First-principles data

Within r2SCAN, Cs4 In4 Po3 Te1 (space group Cm, no. 8) is found to have a mean bond length between the Cs site and its 8 nearest neighbours of 3.974 Å.